Simulation summary

formula, symmetry, theory, states at the Fermi level per eV per atom of its element (Y 4d), states at the Fermi level per eV per atom of its element (Pd 4d), states at the Fermi level per eV per atom of its element (Au 5d)
Y6PdAu5, Cmmm, r²SCAN, 0.63, 0.18, 0.080